DFT results

clean β-Ga2O3(010) surface, surface Ga atom (bonded to 4 O; 0.4 Å below the surface's top heavy atom; one of 4 alike) by r2SCAN+rVV10 (remark: the surface is metastable, as it has a lower form) -> shortest Ga-O bond distance 1.77 Å, Ga-O bond length (max) 1.92 Å
amorphous InGaZnO4 with a surface OH density of 6.9 nm⁻², surface Ga atom (bonded to 3 O, and to C of the adsorbate; 1.1 Å below the adsorbate-free surface's top heavy atom) beside intact adsorbed C2H4, surface coverage 0.86 nm⁻² by r2SCAN+rVV10 (remark: one small patch, and a learned potential made the glass; the surface is metastable, as it has a lower form; a bond of the surface opens) -> shortest Ga-O bond distance 1.83 Å, Ga-O bond length (max) 1.93 Å, Ga–C bond length to the adsorbate 1.97 Å